[HISS] regular C-C bond with added NH near the interface of SiO2 on the polar faces of 4H-SiC (model 4), 1.1 Å into the 4H-SiC from interface 1, the Si face, (0001), of 4H-SiC against SiO2 (remark: one site in one model; shallow levels aren't counted; a lower structure may be missing; the defect moves or rebonds away from this site; its depth differs with its charge): stable charge with the Fermi level at the VBM of 4H-SiC = 2 e, stable charge with the Fermi level at the CBM of 4H-SiC = 0.00 e